Computed values

crystal & case & functional & remark & log10 of the net turnover frequency in s⁻¹ at 250 °C, neglecting competing reactions & log10 of the net turnover frequency in s⁻¹ at 400 °C, neglecting competing reactions & log10 of the net turnover frequency in s⁻¹ at 550 °C, neglecting competing reactions \\
\hline
a-Al$_{2}$O$_{3}$ (7.2 OH/nm²) & reaction O-H* + MoO2Cl2 → O-MoO2Cl* + HCl at a full inhibitor layer of HCOOH (bound by HCOOH + OH* → CHO2* + H2O; 4.5 per nm²), cell footprint 1.11 nm², gas pressure set to 10 Pa & transition-state theory on ωB97M-V//r²SCAN+rVV10 & not checked against measurements; an unconfirmed saddle; one patch of a glass that a learned potential made; the slab has a lower form; with estimated vibrations & -7.2 & -5.8 & -4.9 \\